{"formula": "Sr₂CeBiO₆", "sg": "P2₁/c, monoclinic", "xc": "DFT-r2SCAN", "wavelength of the reflectance dip [nm]": 560, "reflectance at the dip [%]": 10}
{"formula": "TlTbIn2Cl6", "sg": "R3", "xc": "r2SCAN+rVV10 shifted to the HSE06 gap", "remark": "4f levels left out", "absorption threshold for vertical transitions at α = 1 μm⁻¹ [eV]": 3.89, "calculated onset–gap separation (E_onset − E_gap) [eV]": 0.12, "absorption threshold for vertical transitions at α = 10 μm⁻¹ [eV]": 3.94, "α at 589 nm (direct transitions only) [per μm]": 0.00, "ideal PCE at 0.5 μm absorber thickness (direct transitions only) [%]": 0.1}
{"formula": "TmFe₄B", "sg": "P6/mmm, hexagonal", "xc": "DFT-r2SCAN", "electron occupation of the 5d subshell per thulium atom": 2.3, "EF-referenced center of mass of the occupied Tm 5d partial DOS [eV]": -2.62, "electron occupation of the 3d subshell per iron atom": 6.7, "EF-referenced center of mass of the occupied Fe 3d partial DOS [eV]": -2.57, "electron occupation of the 2p subshell per boron atom": 2.8, "EF-referenced center of mass of the occupied B 2p partial DOS [eV]": -3.94}
{"formula": "C₁₅H₁₁Br₂CuN₂O", "sg": "P1̄, triclinic", "xc": "r2SCAN+rVV10", "electron occupation of the 2p subshell per carbon atom": 2.6, "normalized first moment of the occupied C 2p projected density of states about the VBM [eV]": -6.06, "electron occupation of the 2p subshell per oxygen atom": 4.6, "normalized first moment of the occupied O 2p projected density of states about the VBM [eV]": -5.05, "electron occupation of the 4p subshell per bromine atom": 5.3, "normalized first moment of the occupied Br 4p projected density of states about the VBM [eV]": -3.31}
{"formula": "Sr₂NiRhO₆", "sg": "I4/m, tetragonal", "xc": "r2SCAN+U", "rigidity modulus [GPa]": 51.6, "Young's modulus (Y) [GPa]": 139, "Poisson's ratio": 0.34, "ρ_calc [g/cm³]": 5.99, "B [GPa]": 148, "universal anisotropic index": 0.36}
{"formula": "SiC", "sg": "P42/mnm", "xc": "DFT-r2SCAN", "mh* (ab plane) [m₀]": 0.47, "hole mass parallel to the c-axis [m₀]": 1.8, "lab value": "SiC (4H, P63mc): hole mass 0.66 m_e (in the basal plane, 298 K), hole mass 1.75 m_e (along c, 298 K)"}
{"formula": "Ca₄MgIr", "sg": "C2/c, monoclinic", "xc": "DFT-r2SCAN", "remark": "elastically unstable", "ρ_calc [g/cm³]": 3.33}
{"formula": "Hg₄SeS₃", "sg": "Pmn2₁, orthorhombic", "xc": "r2SCAN+rVV10", "electric field gradient (EFG) Vzz at selenium nuclei [×10²¹ V/m²]": 0.76, "electric field gradient asymmetry η at the selenium nucleus": 0.13}
{"formula": "Y6Co2Sn", "sg": "Immm", "xc": "DFT-r2SCAN", "magnetic moment per atom [μB/atom]": 0.02}
{"formula": "SrMn2F6", "sg": "C2/m", "xc": "r2SCAN+U", "dNN(Mn–F) [Å]": 2.05, "dNN(Sr–F) [Å]": 2.44}
{"formula": "Na₂PtO₂", "sg": "Immm, orthorhombic", "xc": "DFT-r2SCAN", "electric field gradient (EFG) Vzz at sodium nuclei [×10²¹ V/m²]": -1.92, "electric field gradient asymmetry η at the sodium nucleus": 0.14, "magnitude of the Na quadrupole coupling constant [MHz]": 4.82, "highest nuclear quadrupole resonance frequency of sodium [MHz]": 2.42, "electric field gradient (EFG) Vzz at oxygen nuclei [×10²¹ V/m²]": -10.4, "electric field gradient asymmetry η at the oxygen nucleus": 0.59}
{"formula": "SrPdO2", "sg": "Cmcm", "xc": "DFT-r2SCAN", "remark": "elastically unstable", "C11 [GPa]": 151, "C12 [GPa]": 59.6, "C13 [GPa]": 12.0, "C22 [GPa]": 164, "C23 [GPa]": 48.1, "C33 [GPa]": 128}
{"formula": "LaFe₂SiC", "sg": "Cmcm, orthorhombic", "xc": "DFT-r2SCAN", "electric field gradient (EFG) Vzz at silicon nuclei [×10²¹ V/m²]": 2.17, "electric field gradient asymmetry η at the silicon nucleus": 0.09, "electric field gradient (EFG) Vzz at carbon nuclei [×10²¹ V/m²]": -2.05, "electric field gradient asymmetry η at the carbon nucleus": 0.49}
{"formula": "CsAuBr₂", "sg": "R3̄m, rhombohedral", "xc": "r2SCAN+rVV10", "E_hull [meV atom⁻¹]": 195, "cohesive energy (E_coh) [eV/atom]": 2.85, "ρ_calc [g/cm³]": 3.75, "ΔEf with SOC [eV/atom]": -0.942}
{"formula": "MoCu4", "sg": "I4/mmm", "xc": "DFT-r2SCAN", "absorptive part of the interband relative permittivity at 0.5 eV": 54, "absorptive part of the interband relative permittivity at 0.75 eV": 66, "absorptive part of the interband relative permittivity at 1 eV": 55, "absorptive part of the interband relative permittivity at 1.25 eV": 30, "absorptive part of the interband relative permittivity at 1.5 eV": 23, "absorptive part of the interband relative permittivity at 2 eV": 21}
{"formula": "Mg₂Sb", "sg": "I4/mmm, tetragonal", "xc": "DFT-r2SCAN", "plasma energy ħω_p [eV]": 3.13, "RMS Fermi velocity [×10⁵ m/s]": 6.62, "λ × ρ0 [×10⁻¹⁶ Ω m²]": 34.8, "ħω_p,min [eV]": 2.50, "Drude plasma energy (maximum over directions) [eV]": 3.40, "product of resistivity and electron mean free path along the most favourable axis [×10⁻¹⁶ Ω m²]": 30.9}
{"formula": "Hf₁₀AuSn₇", "sg": "P3̄1m, trigonal", "xc": "DFT-r2SCAN", "electron occupation of the 5p subshell per tin atom": 3.0, "EF-referenced center of mass of the occupied Sn 5p partial DOS [eV]": -2.98}
{"formula": "LaRh₃Bi", "sg": "Imma, orthorhombic", "xc": "DFT-r2SCAN", "electron occupation of the 6s subshell per bismuth atom": 1.6, "EF-referenced center of mass of the occupied Bi 6s partial DOS [eV]": -11.87, "electron occupation of the 6p subshell per bismuth atom": 3.2, "EF-referenced center of mass of the occupied Bi 6p partial DOS [eV]": -3.85}
{"formula": "6H-perovskite Ba₃NdRu₂O₉", "sg": "P6₃/mmc, hexagonal", "xc": "DFT-r2SCAN", "maximum atomic-sphere spin moment excluding 4f moments [μ_B]": 1.35, "energy of the lowest competing magnetic order relative to the lowest altermagnetic order [meV per magnetic atom]": -96}
{"formula": "Ca₄CuAgN₂", "sg": "Amm2, orthorhombic", "xc": "DFT-r2SCAN", "absorptive part of the interband relative permittivity at 3 eV": 5.3, "absorptive part of the interband relative permittivity at 5 eV": 3.0}
{"formula": "C₁₅H₁₄N₂O₃", "sg": "C2/c, monoclinic", "xc": "r2SCAN+rVV10", "electric field gradient (EFG) Vzz at nitrogen nuclei [×10²¹ V/m²]": -7.24, "electric field gradient asymmetry η at the nitrogen nucleus": 0.04, "magnitude of the N quadrupole coupling constant [MHz]": 3.58, "highest nuclear quadrupole resonance frequency of nitrogen [MHz]": 2.72}
{"formula": "C₁₃H₁₁BrF₃NO₄", "sg": "P1̄, triclinic", "xc": "r2SCAN+rVV10 shifted to the HSE06 gap", "RI at 589 nm (vibration direction 40° from b)": 1.53, "RI at 589 nm (vibration direction 51° from b)": 1.79, "refractive index for 589 nm light polarised at an angle of 30° to the a-axis": 1.80}
{"formula": "Pb₂ZnO₂I₂", "sg": "C2/m, monoclinic", "xc": "r2SCAN+rVV10", "E_hull [meV atom⁻¹]": 52, "cohesive energy (E_coh) [eV/atom]": 3.49, "ρ_calc [g/cm³]": 7.61, "ΔEf with SOC [eV/atom]": -1.048}
{"formula": "KBC9N3F5", "sg": "P21/c", "xc": "DFT-r2SCAN", "electron m* (∥ c) [m₀]": 0.92, "electron effective mass me* along the b direction [m₀]": 1.2, "effective electron mass along a* [m₀]": 4.9}
{"formula": "PbMn₃(PO₄)₃", "sg": "Imma, orthorhombic", "xc": "r2SCAN+U", "Bader partial charge averaged over Pb sites [e]": 1.55, "Bader partial charge averaged over Mn sites [e]": 1.72, "Bader partial charge averaged over P sites [e]": 3.86, "Bader partial charge averaged over O sites [e]": -1.52}
{"formula": "Li9CrN5", "sg": "P-1", "xc": "DFT-r2SCAN", "E_hull [meV atom⁻¹]": 4, "cohesive energy (E_coh) [eV/atom]": 3.48, "ρ_calc [g/cm³]": 2.27}
{"formula": "Nd₆N₃S₄Br", "sg": "Pnma, orthorhombic", "xc": "DFT-r2SCAN", "electric field gradient (EFG) Vzz at bromine nuclei [×10²¹ V/m²]": -4.17, "electric field gradient asymmetry η at the bromine nucleus": 0.95, "magnitude of the Br quadrupole coupling constant [MHz]": 31.1, "highest nuclear quadrupole resonance frequency of bromine [MHz]": 17.7}
{"formula": "Th₃PN₆", "sg": "Cmc2₁, orthorhombic", "xc": "DFT-r2SCAN", "dNN(P–N) [Å]": 1.65, "dNN(Th–N) [Å]": 2.29}
{"formula": "ScCu2Au8", "sg": "C2/m", "xc": "DFT-r2SCAN", "R(450 nm) [%]": 56, "R(550 nm) [%]": 58, "R(633 nm) [%]": 64, "R(650 nm) [%]": 65}
{"formula": "HfTi₃Pd₁₂", "sg": "P4/mmm, tetragonal", "xc": "DFT-r2SCAN", "Fermi-level density of states g(EF) in the presence of SOC [per eV per atom]": 0.30}
{"formula": "TlBaSeBr", "sg": "R3̄m, rhombohedral", "xc": "r2SCAN+SOC", "valence-band spin splitting [meV]": 0.00, "valence-band spin-splitting constant [eV Å]": 0.00, "conduction-band spin splitting [meV]": 0.00, "spin-splitting coefficient αCB [eV Å]": 0.00}
{"formula": "C₂₆H₂₄CuF₂N₄O₈", "sg": "P1̄, triclinic", "xc": "r2SCAN+rVV10", "Bader partial charge averaged over N sites [e]": -1.33, "Bader partial charge averaged over H sites [e]": 0.25, "Bader partial charge averaged over Cu sites [e]": 1.20, "Bader partial charge averaged over C sites [e]": 0.36, "Bader partial charge averaged over O sites [e]": -1.25, "Bader partial charge averaged over F sites [e]": -0.69}